{"formula": "intermetallic PtCuNi", "sg": "F-43m", "case": "neutral Cu-site vacancy, 24 atoms/cell", "xc": "PBEsol", "net magnetic moment of the simulation cell (spin only) [μB]": 7.733, "maximum local spin moment [μB]": 0.744}
{"formula": "Mg3ICl5", "sg": "P31m", "case": "sheet, 2 layers", "xc": "optB88-vdW", "remark": "doubtful", "EA [eV]": 2.79}
{"formula": "Al4P3N", "sg": "P-43m", "case": "C substituting for P, 1 in 12", "xc": "LDA", "remark": "doubtful: it includes the strain energy of another functional's geometry", "substitutional energy [eV]": 1.99}
{"formula": "ordered In0.5Al0.5N", "sg": "R3m", "case": "O on the N site (next to 1 Al and 3 In), 1 out of 14", "xc": "SevenNet-l3i5 (machine-learned potential)", "substitutional energy [eV]": -2.77}
{"formula": "lithium iron arsenide (LiFeAs)", "sg": "P4/nmm", "case": "(100) slab, 3.8 Å slab", "xc": "vdW-DF-C09", "remark": "doubtful: it includes the strain energy of another functional's geometry", "surface energy γ [J m⁻²]": 1.42}
{"formula": "ordered Hf0.125Ti0.875Si", "sg": "Fmmm", "xc": "r2SCAN", "N(E) within ~0.4 eV of E_F [states/eV per atom]": 0.556}
{"formula": "MnNiAlSi", "sg": "F-43m", "case": "(110) surface, 8.0 Å film", "xc": "PBEsol", "remark": "doubtful: it includes the strain energy of another functional's geometry", "surface energy γ [J m⁻²]": 1.64}
{"formula": "cobalt hafnium silicide (Co2HfSi2)", "sg": "I4/mmm", "case": "(100) slab, 7.4 Å slab", "xc": "LDA", "electron work function [eV]": 4.83}